Calculated properties

Within r²SCAN+rVV10, amorphous La39Si36Al25 oxide (remark: a learned potential made the glass) is found to have a phonon heat capacity Cv(100 K) in the harmonic approximation of 0.201 J/(g K), a phonon heat capacity Cv(150 K) in the harmonic approximation of 0.294 J/(g K), a phonon heat capacity Cv(200 K) in the harmonic approximation of 0.368 J/(g K), a phonon heat capacity Cv(250 K) in the harmonic approximation of 0.426 J/(g K), a phonon heat capacity Cv(300 K) in the harmonic approximation of 0.472 J/(g K) and a phonon heat capacity Cv(400 K) in the harmonic approximation of 0.538 J/(g K).

Within r²SCAN+rVV10, amorphous aluminum silicon hafnium oxynitride (Al0.52Si0.35Hf0.13O0.696N0.696) (remark: a learned potential made the glass) is found to have a phonon heat capacity Cv(500 K) in the harmonic approximation of 0.715 J/(g K) and a phonon heat capacity Cv(600 K) in the harmonic approximation of 0.757 J/(g K).

Within r²SCAN+rVV10, amorphous Hf0.64Sr0.36O1.64 (remark: a learned potential made the glass) is found to have a phonon heat capacity Cv(100 K) in the harmonic approximation of 0.142 J/(g K), a phonon heat capacity Cv(150 K) in the harmonic approximation of 0.201 J/(g K), a phonon heat capacity Cv(200 K) in the harmonic approximation of 0.246 J/(g K), a phonon heat capacity Cv(250 K) in the harmonic approximation of 0.279 J/(g K), a phonon heat capacity Cv(300 K) in the harmonic approximation of 0.302 J/(g K) and a phonon heat capacity Cv(400 K) in the harmonic approximation of 0.332 J/(g K).

amorphous indium gallium oxide (In0.75Ga0.25O1.5) was studied in r²SCAN+rVV10 (remark: a learned potential made the glass), where its phonon heat capacity Cv(100 K) in the harmonic approximation equals 0.173 J/(g K), its phonon heat capacity Cv(150 K) in the harmonic approximation equals 0.250 J/(g K), its phonon heat capacity Cv(200 K) in the harmonic approximation equals 0.309 J/(g K), its phonon heat capacity Cv(250 K) in the harmonic approximation equals 0.352 J/(g K), its phonon heat capacity Cv(300 K) in the harmonic approximation equals 0.383 J/(g K) and its phonon heat capacity Cv(400 K) in the harmonic approximation equals 0.422 J/(g K).

Within r²SCAN+rVV10, amorphous Se0.51As0.4In0.09 (remark: a learned potential made the glass) is found to have a phonon heat capacity Cv(500 K) in the harmonic approximation of 0.304 J/(g K) and a phonon heat capacity Cv(600 K) in the harmonic approximation of 0.306 J/(g K).

amorphous Si41Ge17Te42 was studied in r²SCAN+rVV10 (remark: a learned potential made the glass), where its phonon heat capacity Cv(500 K) in the harmonic approximation equals 0.310 J/(g K) and its phonon heat capacity Cv(600 K) in the harmonic approximation equals 0.313 J/(g K).

Within r²SCAN+rVV10, amorphous silicon aluminum oxynitride (Si0.9Al0.1O1.418N0.355) (remark: a learned potential made the glass) is found to have a phonon heat capacity Cv(500 K) in the harmonic approximation of 0.971 J/(g K) and a phonon heat capacity Cv(600 K) in the harmonic approximation of 1.04 J/(g K).

Within r²SCAN+rVV10, amorphous Hf0.51Sr0.34La0.15O1.58 (remark: a learned potential made the glass) is found to have a phonon heat capacity Cv(100 K) in the harmonic approximation of 0.150 J/(g K), a phonon heat capacity Cv(150 K) in the harmonic approximation of 0.211 J/(g K), a phonon heat capacity Cv(200 K) in the harmonic approximation of 0.256 J/(g K), a phonon heat capacity Cv(250 K) in the harmonic approximation of 0.288 J/(g K), a phonon heat capacity Cv(300 K) in the harmonic approximation of 0.311 J/(g K) and a phonon heat capacity Cv(400 K) in the harmonic approximation of 0.339 J/(g K).

Within r²SCAN+rVV10, amorphous Si-Se (50 at.% Se, balance Si) (remark: a learned potential made the glass) is found to have a phonon heat capacity Cv(100 K) in the harmonic approximation of 0.234 J/(g K), a phonon heat capacity Cv(150 K) in the harmonic approximation of 0.305 J/(g K), a phonon heat capacity Cv(200 K) in the harmonic approximation of 0.353 J/(g K), a phonon heat capacity Cv(250 K) in the harmonic approximation of 0.384 J/(g K), a phonon heat capacity Cv(300 K) in the harmonic approximation of 0.405 J/(g K) and a phonon heat capacity Cv(400 K) in the harmonic approximation of 0.429 J/(g K).

Within r²SCAN+rVV10, amorphous As0.3Te0.26Sb0.24Se0.2 (remark: a learned potential made the glass) is found to have a phonon heat capacity Cv(100 K) in the harmonic approximation of 0.191 J/(g K), a phonon heat capacity Cv(150 K) in the harmonic approximation of 0.218 J/(g K), a phonon heat capacity Cv(200 K) in the harmonic approximation of 0.230 J/(g K), a phonon heat capacity Cv(250 K) in the harmonic approximation of 0.236 J/(g K), a phonon heat capacity Cv(300 K) in the harmonic approximation of 0.239 J/(g K) and a phonon heat capacity Cv(400 K) in the harmonic approximation of 0.243 J/(g K).

Within r2SCAN meta-GGA, amorphous Ta0.61Co0.22Al0.09Si0.08 (remark: a learned potential made the glass; some cells are partly ordered) is found to have a phonon heat capacity Cv(500 K) in the harmonic approximation of 0.190 J/(g K) and a phonon heat capacity Cv(600 K) in the harmonic approximation of 0.191 J/(g K).

Within r²SCAN+rVV10, amorphous Hf0.61Ti0.39Ox (remark: a learned potential made the glass) is found to have a phonon heat capacity Cv(100 K) in the harmonic approximation of 0.136 J/(g K), a phonon heat capacity Cv(150 K) in the harmonic approximation of 0.211 J/(g K), a phonon heat capacity Cv(200 K) in the harmonic approximation of 0.270 J/(g K), a phonon heat capacity Cv(250 K) in the harmonic approximation of 0.315 J/(g K), a phonon heat capacity Cv(300 K) in the harmonic approximation of 0.348 J/(g K) and a phonon heat capacity Cv(400 K) in the harmonic approximation of 0.391 J/(g K).